DFT results

[r2SCAN+rVV10] bare W(110), reaction HfCp(NMe2)3 → Hf(C5H5)(NMe2)2* + NMe2* (HfCp(NMe2)3 = (cyclopentadienyl)tris(dimethylamido)hafnium) at a full inhibitor layer of isopropanol (bound by iPrOH → C3H7O* + ½ H2; 4.0 per nm²), less one molecule per cell,, 1.48 nm² cell (remark: an unconfirmed saddle; the inhibitors move aside, over an unknown barrier): reacting Hf-N distance at the transition state = 3.21 Å, reacting N-W distance at the transition state = 2.21 Å